Calculated properties

harmonic transition-state theory on RPBE//rev-vdW-DF2 gives the reaction RhCp(CO)2* → Rh(cyclo[CCHCHCHCH])(CO)2* + H* on Rh(111) (remark: a ligand is bound by another atom than usual; it probably has a faster way to split) a log10 of the reverse rate constant in s⁻¹ at 300 °C, per site at unit coverages of 2.7.
harmonic transition-state theory on r2SCAN+rVV10//rev-vdW-DF2 gives the reaction CHOH* → HCO* + H* on Mo/N-terminated β-Mo2N(001) (remark: the same calculation in rev-vdW-DF2 missed its lab check on barriers) a log10 of the reverse rate constant in s⁻¹ at 300 °C, per site at unit coverages of -2.8.